Calculated properties

When Ir65Si35 in the amorphous state (melt-quenched) is calculated with PBEsol (remark: not fully relaxed; a learned potential made the glass), the d_min(Si–Si) is 2.52 Å, the separation of the closest Si–Ir pair is 2.28 Å and the d_min(Ir–Ir) is 2.54 Å.